First-principles data

Q: What does rev-vdW-DF2//r2SCAN+rVV10 give for the reaction O-H* + WF6 → O-WF5* + HF (first ligand exchange) on (001) surface of monoclinic ZrO2, hydroxylated with 7.5 bridging OH per nm² (cell area 1.07 nm²) (remark: r2SCAN+rVV10 missed its lab check on barriers)?
A: The activation barrier (from the adsorbed state) is 0.87 eV, the transition-state energy (relative to the separated reactants) is -0.27 eV, the reverse barrier (from the adsorbed products) is 1.40 eV and the overall barrier (largest rise from any state to a later one, desorption included) is 0.87 eV.

Task: estimate the PBEsol result for an adsorbed Co monomer on Ti(0001) stretched biaxially by 1.5% (remark: the same calculation in r2SCAN+rVV10 missed its lab check on metal adatoms; the adatom is metastable, as it's lower once it enters or rearranges the surface; functionals disagree on its spin).
Answer: adsorption energy from the free atom (negative if bound) -5.749 eV

Q: What does LAK with a full core hole on r2SCAN geometries give for an O atom (neighbours Ga at 1.82 Å (which has 4 O), Zn at 2.06 Å (4 O), Zn at 2.06 Å (4 O), Zn at 2.07 Å (4 O)) in amorphous In-Ga-Zn oxide (In:Ga:Zn = 1:1:2) (defect-free, quenched sample 7, 1 eV broadening, energy scale calibrated to ZnO's measured peak) (remark: not checked against measurements; a learned potential made the glass)?
A: The peak cross-section of the O K-edge absorption (1st of 3 peaks) is 1.05 Mb, the peak cross-section of the O K-edge absorption (2nd of 3 peaks) is 0.70 Mb and the peak cross-section of the O K-edge absorption (3rd of 3 peaks) is 0.46 Mb.

Q: What does rev-vdW-DF2 give for the band of the antisymmetric stretch of H bonded to B and Ge (one mode per cell) at the reacting site after the step B2H6(g) → BH3* + BH3(g) (at two bonded surface atoms (bare Ge and bare Ge)) on otherwise hydrogen-terminated Ge(110) surface (1.4 nm² surface cell) (remark: not checked against measurements; the product may have lower forms)?
A: The infrared intensity (per cell, field normal to the surface) is 14 km/mol.

Task: estimate the LAK on r2SCAN geometries result for an O atom (bonded to 2 In and 1 Ga; 2.99 Å from the defect) at an O vacancy holding one H (charge -1; as H on metal; the missing O was bonded to 2 In, 1 Ga and 1 Zn; nearest metals Zn at 1.8 Å, Ga at 2.0 Å, In at 2.2 Å, In at 2.6 Å and In at 3.3 Å) in amorphous multicomponent oxide with In, Ga and Zn cations in a mole ratio of 3:2:1 (remark: such values missed their lab check; a learned potential made the glass; it may ionize in a larger cell; metals trap two of the electrons, and in HSE06 such forms are almost never as stable as charge +1; includes a lasting rearrangement of the glass).
Answer: quadrupole coupling C_Q of ¹⁷O 4.55 MHz

Q: What does LC-ωPBE-D3(BJ)/SMD//B3LYP-D4 with no outer waters give for the aqueous ligand substitution [NbO(H2PO4)(OH)2(H2O)2] + H3PO4 → [NbO(H2PO4)2(OH)(H2O)2] + H2O (ligand, in any protonation state: phosphate) (remark: not checked against measurements, and ωB97M-V/SMD's mean absolute error on binding constants is 9.3 log units)?
A: The log10 of the equilibrium constant at 25 °C is 7.3.

Task: estimate the HSE06 result for an Al–H defect pair (Al_La–H_i) in A-La2O3 (charge 0, spin 1/2, about C1 symmetry, nucleus: La with 7 O at 2.33 to 2.92 Å, 3.74 Å from the atom with the most spin) (remark: this charge is never the stable one; the cell is far too small for this state; the isotropic part lacks core polarization).
Answer: isotropic ¹³⁹La hyperfine coupling a 53.7 MHz and axial ¹³⁹La hyperfine coupling b (A∥ = a + 2b) 5.20 MHz

Q: What does RPBE on r2SCAN geometries give for Be on N's site in Ta2N (P-31m) (the lowest of the inequivalent sites) (remark: not checked against measurements)?
A: The solution energy (against bulk Be and N2) is 3.16 eV.

Q: What does HSE06 give for Li on Al's site next to Ti on Al's site in wurtzite AlN (P63mc) (charge +1, spin 1, about C1 symmetry, nucleus: N with 3 Al at 1.89 to 1.90 Å and 1 Li at 2.28 Å, 3.45 Å from the atom with the most spin) (remark: the ground state is unsure)?
A: The principal ¹⁴N hyperfine value (smallest in size) is -6.65 MHz, the principal ¹⁴N hyperfine value (middle in size) is -7.04 MHz, the principal ¹⁴N hyperfine value (largest in size) is 44.4 MHz and the core-polarization part of the isotropic ¹⁴N hyperfine coupling is -17.0 MHz.

Q: What does r2SCAN give for N on O's site in rutile GeO2 (P42/mnm) (net spin 1 μB at charge +4 and 0 μB at charge +3, in a metastable form at charge +3) (remark: it has rearranged away from the named sites; the same atoms are lower as another defect; one charge is never the lowest (negative U); one charge would lose its carrier to a band; this method missed its lab check)?
A: The transition level above valence band (+4/+3) is -0.32 eV and the transition level below conduction band (+4/+3) is 2.83 eV.

Q: What does r2SCAN+rVV10 give for one N2 molecule in borosilicate glass with four B to 15 Si (modelled as Si30B8O72) (at one cell's lowest site, centred 3.4 Å from the nearest atom of the undisturbed glass, closest contact N to O 3.21 Å) (remark: not checked against measurements; the glass is a bond-switching model)?
A: The solution energy (from the free gas, negative if bound) is -0.28 eV and the zero-point correction to the solution energy is 0.01 eV.

Task: estimate the r2SCAN+rVV10//rev-vdW-DF2 result for WOCl4 adsorbed at 4.8 CH3 nm⁻² precoverage on the Si-terminated tetragonal WSi2(112) surface (supercell area of 1.24 nm²) (remark: the same calculation in rev-vdW-DF2 missed its lab check on clean surfaces; includes a transfer of charge that depends on the cell, and is probably overstated; an adsorbed state may be short-lived; it binds differently on the clean surface).
Answer: change in adsorption energy from the clean surface (positive if weaker) 1.69 eV

Q: What does DD-PBE0 on r2SCAN+rVV10 geometries give for a perovskite CaTiO3 supercell of 8 formula units with 1 Ca replaced by La and another 1 by Na (lowest in energy of the configurations tested, no applied stress, space group Pm) (remark: not checked against measurements)?
A: The theoretical band gap is 3.9 eV.

Q: What does ωB97M-V//r2SCAN+rVV10 give for the reaction Y(CH3)2* + F* + Al(CH3)3(g) → Y(CH3)3* + AlF(CH3)2(g) at the added Y atom (originally bonded to 6 F) on YF3(010) slab with one more YF3 unit (1.66 nm² supercell) (remark: not checked against measurements)?
A: The reaction energy of the ligand's uptake is 1.10 eV.

Task: estimate the harmonic transition-state theory on optB88-vdW//rev-vdW-DF2 result for the reaction HCl* → Cl* + H* on Ru/Si-terminated CsCl-type RuSi(110) precovered with 3.1 Cl per nm² (supercell area of 0.97 nm²) (remark: the same calculation in rev-vdW-DF2 missed its lab check on clean surfaces' barriers; an adsorbed state may be short-lived).
Answer: log10 of the forward rate constant in s⁻¹ (200 °C) 12.0, log10 of the forward rate constant in s⁻¹ (300 °C) 12.1 and log10 of the forward rate constant in s⁻¹ (400 °C) 12.1

Task: estimate the r2SCAN+rVV10 result for a single Fe atom adsorbed on the H-passivated Si(100)-2×1 surface with one H per dimer atom (remark: this method missed its lab check on barriers; the adatom is metastable, as it's lower once it enters or rearranges the surface; it may sink or react before it hops; it lies within the top layers, so is no ordinary adatom).
Answer: hopping diffusion barrier in the second easiest direction 1.445 eV

Q: What does BEEF-vdW on rescaled rev-vdW-DF2 geometries give for outward diffusion of B at the Co/Si-terminated CoSi2(110) surface (1.2 B atoms/nm², from its most stable site up to 2.15 Å deep to that on the surface) (remark: not checked against measurements; a host atom moved far off its site)?
A: The overall barrier (without zero-point energy) is 0.34 eV.

Task: estimate the PBEsol ΔSCF on r2SCAN geometries result for an oxygen–scandium divacancy (V_O–V_Sc) in C-type Sc2O3 (charge -3, on the Sc site with 6 O at 2.12 Å, atom: Sc with 5 O at 2.06 to 2.22 Å, 2.1 Å from the defect) (remark: such values missed their lab check, which had only other elements).
Answer: core-level Sc 2p binding-energy shift (relative to the same site in the perfect crystal) -2.12 eV and core-level Sc 2p binding-energy shift (relative to the mean over Sc's sites in the perfect crystal) -2.14 eV

Q: What does RPBE on r2SCAN+rVV10 geometries give for single V atom on freestanding 1T-PtS2 monolayer with one S vacancy in the top S layer (remark: not checked against measurements; a trap on the path costs more to leave; from below, a trap on the path costs more to leave)?
A: The barrier to pass through the sheet from where it lands (from above) is 1.35 eV and the barrier to pass through the sheet from where it lands (from below) is 1.14 eV.

Task: estimate the optB88-vdW on rev-vdW-DF2 geometries result for an ordered monolayer of the alcohol C18H38O (R-OH → RO* + H*, R = octadecyl, H* on a surface anion) on pristine (010) surface of β-Ga2O3 (molecular coverage 2.91 nm⁻², 2 per periodic cell) (remark: not checked against measurements; the uncoated surface has a lower, rebuilt form).
Answer: reaction energy per molecule (from the uncoated surface and the gas, negative if favourable) -4.00 eV

Q: What does TASK give for an O vacancy near an interface of the Al2O3/SiO2/Si(001) stack (lower Si(001) face, interface 4 with a-SiO2, site 2.6 Å into the SiO2, bonded to 2 Si) (remark: one site in one model; one charge is only metastable; the defect moves or rebonds away from this site; the same calculation in HSE06 missed its lab check)?
A: The transition level above valence band of Si (+2/0) is -0.43 eV and the transition level above valence band of Si (+1/0) is -0.95 eV.

Task: estimate the rev-vdW-DF2 result for an adsorbate layer of CO on Ni2Al3(10-11) with Al termination (supercell area of 1.21 nm²) (remark: lies above a mixture of thinner and denser layers in rev-vdW-DF2).
Answer: work function (8.3 per nm²) 4.87 eV and mean Bader charge per adsorbate (8.3 per nm²) -0.73 e

Task: estimate the RPBE//rev-vdW-DF2 result for the reaction Ru(hfac)2(CO)2* → Ru(CF3C(O)CC(CF3)O)(hfac)(CO)2* + H* on Ru(0001) precovered with 15.7 Zn per nm² (1.59 nm² cell, hfac: hexafluoroacetylacetonate) (remark: the barrier may be too high, as the path starts above the reactants' lowest state; the clean surface was searched harder than the layer; it binds differently on the clean surface).
Answer: energy of the transition state less that on the clean surface, both relative to the gas 2.54 eV

Task: estimate the optB88-vdW//rev-vdW-DF2 result for PF(ads) → F(ads) + P(ads) on the Mo/Si-terminated (110) surface of the tetragonal phase of MoSi2 (remark: not checked against measurements).
Answer: reaction energy (each species adsorbed separately) -1.42 eV

Task: estimate the rev-vdW-DF2//r2SCAN+rVV10 result for the reaction Pb(PMe3)2* + 2 F* → Pb vacancy + PbF2(PMe3)2(g) at a top Pb atom (originally bonded to 7 F) on beta-PbF2 (111) (1.35 nm² supercell) (remark: not checked against measurements; a state may be metastable; crowded by its periodic images; the vacancy's form may be peculiar to r2SCAN+rVV10).
Answer: desorption energy of the etch product 1.65 eV

Task: estimate the r2SCAN + Boltzmann transport result for Au2ScAl (Fm-3m) (remark: this method missed its lab check; the phonons aren't converged; the lattice has imaginary phonons at 295 K in one or more functionals).
Answer: phonon-limited resistivity at 295 K 42.4 μΩ cm and phonon-limited resistivity at 373 K 52.6 μΩ cm

Task: estimate the HSE06 ΔSCF result for a Si atom (bonded to 3 O at 1.58 Å and 1 H at 1.61 Å; bonded to the added H; 5.1 Å into the amorphous SiO2 from the interface) at an O vacancy with added H (charge +1; 5.7 Å into the amorphous SiO2 from the interface) in a stack of amorphous SiO2 on amorphous InGaZnO4 (model 2) (remark: atoms' shifts narrowly missed their lab check; one small model of the interface; the frozen core made Si's shifts 12% too large in test molecules).
Answer: core-level Si 2p binding-energy shift (relative to the mean line inside the amorphous SiO2 without the defect) 1.50 eV

Task: estimate the r2SCAN result for an In atom (bonded to 6 O; 3.48 Å from the defect) at an O vacancy holding one H (charge +1; as H on metal; the missing O was bonded to 3 In and 1 Ga; nearest metals In at 2.0 Å, In at 2.1 Å, Ga at 2.1 Å, In at 2.7 Å and Ga at 3.7 Å) in amorphous In-Ga mixed oxide with a molar In-to-Ga ratio of 3:1 (remark: such values missed their lab check, which had only other elements; a learned potential made the glass).
Answer: quadrupole coupling C_Q of ¹¹⁵In -151 MHz and field-gradient asymmetry η 0.73

Q: What does r2SCAN on PBEsol geometries give for a random distribution of Pt on the Ni sublattice of NiSi2 (nickel silicide) (Fm-3m) (concentration 9% on the nickel sublattice, 2.9 per 100 sites overall)?
A: The rough share of the projected density of states at the Fermi level (on Ni) is 62 %, the rough share of the projected density of states at the Fermi level (on Si) is 35 % and the rough share of the projected density of states at the Fermi level (on Pt) is 3 %.

Q: What does HSE06 give for a C vacancy near the SiO2/4H-SiC(1-100) interface (4H-SiC side of interface 2, 0.2 Å deep, O_1Si_3 site) (remark: one site in one model; the defect moves or rebonds away from this site)?
A: The net spin moment (charge state -2) is 0.00 μB and the shortest distance across the vacancy, O-Si (charge state -2) is 1.67 Å.

Task: estimate the rev-vdW-DF2 result for the reaction NH3* + O* → NH2* + OH* on Si/Ti-terminated C54-TiSi2(131) (axes a < b < c) (remark: not checked against measurements).
Answer: reaction energy (each species adsorbed separately) 0.73 eV

Task: estimate the HISS result for a Mg-on-Cu substitution in Cu2O (copper oxide) (Pn-3m) (M_tot = 0 μ_B at q = +1, M_tot = 1 μ_B at q = 0) (remark: it has rearranged away from the named sites).
Answer: mass-weighted displacement ΔQ between the charge states (+1/0) 3.29 amu^½ Å and largest displacement of an atom between the charge states (+1/0) 0.18 Å